First-principles data

Formula	Space group	Case	Theory	Remark	Result
rearranged form of fluorinated wurtzite ZnO(10-10), with F	-	recoil ejection of ZnF from the surface, kick along the outward normal to the group ZnF as a whole with ligands that it shared with its neighbours, which has 3 Zn-F, 1 Zn-O and 1 F-Zn bonds to the surface and whose Zn lies 1.34 Å below the highest atom, 1.34 nm² cell at 0 K, one trajectory after a recoil of 6.119 eV, the departing fragment being the kicked atoms with any ligands that hung on them, less any that have broken away	r2SCAN molecular dynamics	may be off, as the trajectory didn't conserve energy well	normal kinetic energy of the departing fragment at 15.28 fs 4.67 eV; normal kinetic energy of the departing fragment at 32.36 fs 3.15 eV; normal kinetic energy of the departing fragment at 53.36 fs 2.30 eV; normal kinetic energy of the departing fragment at 74.36 fs 1.72 eV; normal kinetic energy of the departing fragment at 104.36 fs 0.91 eV; normal kinetic energy of the departing fragment at 146.36 fs 0.38 eV
bare monoclinic HfO2(-111)	-	Cl atom (bonded to 2 Hf of the surface) of reacted WCl6 (split into Cl5W (on Hf and O) and Cl (on Hf)), coverage 0.76 per nm²	r2SCAN ΔSCF on r2SCAN+rVV10 geometries	its lab check passed, but had no case like this; other products may be lower	Cl 2p3/2 core ionization energy (relative to the vacuum level of the surface with no adsorbate, calibrated using one experimental peak) 203.76 eV
3C-SiC	F-43m	N on C's site next to a vacancy of Si, 3C polytype, charge -1, spin 1, about C3v symmetry, nucleus: Si with 4 C at 1.88 to 1.89 Å, 4.66 Å from the atom with the most spin, mean of 6 alike	PBEsol on HSE06 geometries	-	N↑ − N↓ in the atom's Voronoi cell 0.005 electrons
bare tetragonal SrTiO3(001), TiO2-ended	-	ordered monolayer of the phosphonic acid C4H11O3P (R-PO(OH)2 → RPO3H* + H*, R = butyl, H* on a surface anion), 2.2 molecules per nm², 2 per cell	optB88-vdW on rev-vdW-DF2 geometries	not checked against measurements	monolayer formation energy per molecule from the uncoated substrate and the vapor (negative values favorable) -3.60 eV
reaction Al(CH3)3* → Al(CH3)2* + CH3* on Al/Sc-terminated Al3Sc(111) precovered with 2.5 (MeCp) per nm²	-	2.03 nm² cell	RPBE//rev-vdW-DF2	the surface itself rearranges; the layer rearranges into a higher form than its reference, and a lower one may exist; may include a further rebuilding of the surface	activation barrier for the back reaction starting from separately adsorbed products 0.54 eV
amorphous InGaZnO4 with 6.9 OH per nm²	-	N atom (in C10H31N5Ta; bonded to 2 C and Ta, and to Ga of the surface) of reacted Ta(NMe2)5 (turned into C10H31N5Ta (with H from the slab, on Ga and O)), coverage 0.86 per nm²	PBEsol ΔSCF on r2SCAN+rVV10 geometries	not checked against measurements; one small patch, and a learned potential made the glass; the surface is metastable, as it has a lower form; other products may be lower	N 1s core-level shift referenced to N with 2 C neighbours and one Ta neighbour in Ta(NMe2)5 vapour, averaged over 5 such atoms 0.46 eV
bixbyite indium(III) oxide	Ia-3	C substitutional on O neighboring a Sn substitutional on In, charge 0, C1 symmetry, atom: the defect's C, with 1 Sn and 3 In as neighbours	r²SCAN	-	Einstein wavenumber ν̃_E in the stiffest direction with the remaining atoms held fixed 713 cm-1; Einstein wavenumber along the intermediate principal axis (all other atoms fixed) 573 cm-1; lowest vibrational wavenumber from the single-atom partial Hessian (all other atoms frozen) 430 cm-1
amorphous In-Ga-Zn-O (In:Ga:Zn = 3:2:1)	-	Ga atom (bonded to 5 O; 3.60 Å from the defect) at an O vacancy holding two H (charge 0; as two H on metals; the missing O was bonded to 2 In and 1 Ga; nearest metals Ga at 2.0 Å, In at 2.0 Å, In at 2.2 Å, Ga at 3.2 Å and Ga at 3.4 Å)	r²SCAN	not checked against measurements; a learned potential made the glass; with the core hole its sign may differ	Ga 1s XPS binding energy shift (initial-state approximation) referenced to the mean of all Ga sites in the defect-free film 0.06 eV; Ga 1s binding energy shift without final-state effects, relative to the same atom in the absence of the defect -0.06 eV
H-passivated Ge(111) surface with one H bonded to each top-layer Ge	-	those unreacted Ge-H bonds that were held in place (4 per cell) around the step Ge-H* + MoO2Cl2 → Ge-MoO2Cl* + HCl, 1.2 nm² cell	finite-field PBEsol	not checked against measurements; each bond is taken as a local mode	ΣI_IR of their stretches (before the step, E ∥ surface normal) 95 km/mol
aluminum nitride (AlN)	-	Ge substitutional on Al neighboring a Si substitutional on Al, charge -2, atom: N with 1 Si at 1.65 Å and 2 Al at 1.82 to 1.83 Å, 1.7 Å from the defect	PBEsol ΔSCF on r2SCAN geometries	such values missed their lab check	N 1s binding energy shift with respect to the pristine bulk -1.85 eV
amorphous SiO2 slab bearing 4.1 OH per square nanometer of surface	-	band of the antisymmetric C-H stretch of CH3 bonded to N (mixed with the symmetric C-H stretch of CH3 bonded to C; antisymmetric C-H stretch of CH2 bonded to C and N; the lower in wavenumber of 2 such; one mode per cell) at the reacting site after the step (O)2Hf(NEtMe)2* + H2O → (O)2Hf(NEtMe)(OH)* + HNEtMe (earlier: Hf(NEtMe)4 binds at O-H and loses NEtMe as HNEtMe, then the grafted group loses NEtMe as HNEtMe to another O-H), 1.5 nm² cell	r2SCAN+rVV10	such values missed their lab check in r2SCAN+rVV10; one small patch, and a learned potential made the glass; the product may have lower forms	ν̃_harm 3016 cm-1; fundamental frequency in the Morse oscillator model 2883 cm-1
clean monoclinic ZrO2(001) surface	-	O atom (in CH3O; bonded to C, and to 2 Zr of the surface) of reacted MeOH (split into CH3O (on Zr) and H (on O)), coverage 0.93 per nm²	PBEsol ΔSCF on r2SCAN+rVV10 geometries	not checked against measurements; the surface is metastable, as it has a lower form; other products may be lower	O 1s CLS (ref. O bonded to H and C in MeOH gas) -2.10 eV
formation of Ir* and Cl* from IrCl* on the Ir(111) surface with N preadsorbed at an areal density of 3.9 nm⁻²	-	1.03 nm² cell	r2SCAN+rVV10//rev-vdW-DF2	this method puts whole depositions too far uphill	reaction energy with each species adsorbed separately 1.03 eV
Si-Si + Cl complex at a regular bond near the nitrided SiO2/Si(001) interface	-	1.2 Å into the Si from interface 1	r²SCAN	one site in one model; the same calculation in HSE06 missed its lab check	thermodynamic charge-state transition energy (+1/-1) from the top of the silicon valence band 0.23 eV
gas-phase reaction Ni(PF3)4 → Ni(PF3)3 + PF3	-	-	a collision-limit estimate on r2SCAN-D4//PBE0-D3(BJ)	not checked against measurements	log₁₀ of the upper-bound high-pressure-limit rate coefficient in s⁻¹ at 200 °C 1.1; log₁₀ of the upper-bound high-pressure-limit rate coefficient in s⁻¹ at 300 °C 4.5; log₁₀ of the upper-bound high-pressure-limit rate coefficient in s⁻¹ at 400 °C 6.8
amorphous In-Ga-Zn-O (In:Ga:Zn = 1:3:6)	-	O atom (bonded to 1 Ga and 2 Zn at 1.80 to 1.95 Å), defect-free, quenched sample 6	LAK on r2SCAN geometries	such values missed their lab check; a learned potential made the glass	¹⁷O quadrupolar coupling constant C_Q -2.73 MHz
hydroxylated α-Al2O3(0001), with 15.3 bridging OH per nm²	-	band of the bend of OH bonded to two Al and Ti (mixed with the bend of OH bonded to two Al; the 3rd highest in wavenumber of 4 such; one mode per cell) at the reacting site after the step O-SiMe3* + TiCl4 → O-TiCl3* + SiMe3Cl (earlier: SiMe3(NMe2) binds at O-H and loses NMe2 as HNMe2), 1.4 nm² cell	PBEsol	not checked against measurements; the product may have lower forms	IR band intensity per simulation cell (electric field along the surface normal) 84 km/mol
BN	F-43m	interstitial Ta, in the lowest form on its migration path	HSE06	not checked against measurements	defect relaxation volume in charge state +2 at EF = E_VBM 25.4 Å3; relaxation volume for q = +2, EF at the CBM 26.5 Å3
OH⁻-induced splitting of In(OH)2(H2O)-PH2 (InP model cluster) at its In–P bond under aqueous conditions	-	3 further explicit waters, etchant at 1 mol/L, hydrolysis	PBE0-D3(BJ)/SMD//B3LYP-D4	this method missed its lab check; the change with temperature is unreliable; the metal has fewer neighbors than in many solids, so may react far more easily than its film; the metal may hold too few waters; ωB97M-V's barriers on metals are below measured ones	log10(k_Eyring/s⁻¹) per bond at 80 °C with 1 mol/L etchant -3.6
the gas-phase protolysis NbH3Cp2 + CH3OH → NbH3(CH3O)Cp + CpH	-	-	PW6B95-D3(BJ)//ωB97X-D3(BJ)	the same calculation in ωB97M-V missed its lab check on activation energies	ΔH‡(298 K) relative to separated reactants on the singlet surface 152.8 kJ mol⁻¹
P-4m2 phase of InAlP2 with magnesium substituted for 6.25% of its aluminum atoms (6.8×10²⁰ dopants per cm³)	-	ordered alloy, periodic array of neutral dopants, at the undoped r2SCAN lattice, no spin-orbit coupling	TASK on r2SCAN geometries	not checked against measurements	rigid-band Fermi energy measured downward from the valence band edge of the dopant-free host at matched hole density 0.220 eV; rigid-band density of states at the Fermi level of the undoped host at the same hole concentration 6.5e+21 per eV per cm³
gas-phase dissociative electron attachment e⁻ + TePh2 → TePh + Ph⁻	-	-	ωB97M-V//ωB97X-D3(BJ)	not checked against measurements	thermochemical reaction threshold ΔE(0 K) 1.53 eV
clean (101)-oriented anatase-type TiO2 surface	-	F atom (bonded to Si; one of 2 alike) of intact adsorbed SiF4, coverage 0.86 per nm²	PBEsol ΔSCF on r2SCAN+rVV10 geometries	not checked against measurements; at best metastable, as a reacted form is lower	F 1s BE shift (reference: F attached to Si in SiF4 vapor) -3.04 eV
gaseous SnH(CF3)	-	name: hydrido(trifluoromethyl)tin	binary-encounter-Bethe (BEB) theory on Hartree-Fock orbitals with an ωB97M-V threshold	this method missed its lab check	peak total electron-impact ionisation cross-section 8.24 Å²